formula & symmetry & functional & remark & energy of mixing from GaN and GaP in the P63mc structure [meV/atom] \\
\hline
Ga4P3N & Cm & BLYP & doubtful: it includes the strain energy of another functional's geometry & 166.7 \\